DFT results

With RPBE on rescaled r²SCAN geometries, we obtain for hexagonal Ta₅N₆ (space group No. 193) an E_f of -0.93 eV/atom.